{"compound": "a bilayer of α-In2Se3-type Al2Se3 (fourfold side up) on α-In2Se3-type Al2Se3 (fourfold side down) sliding from AbBcA BcAaB to AbBcA CaBbC stacking", "system": "sites lettered from the bottom, anions in capitals", "method": "rev-vdW-DF2", "remark": "not checked against measurements; sensitive to the choice of valence shells", "interlayer binding energy (in AbBcA BcAaB stacking) [meV/Å²]": 17.66, "peak interlayer shear stress (out of AbBcA BcAaB stacking) [MPa]": 356}
{"compound": "magnesium at the Σ3 (112)[1-10] symmetric tilt grain boundary in fcc iridium", "system": "1 solute atom per 0.72 nm²", "method": "r2SCAN", "remark": "not checked against measurements", "segregation energy to the free surface, referenced to a substitutional solute in bulk Ir, most favourable site on either fracture surface (negative favours segregation) [eV]": -1.32}